Calculated properties

1. Re solute at the (11-21)[1-100] symmetrical tilt grain boundary in hcp Ru, one solute per 0.84 nm² of boundary area: DFT-r2SCAN (remark: this method missed its lab check) segregation energy from a substitutional site in bulk Ru (negative if bound) (most stable site) -0.03 eV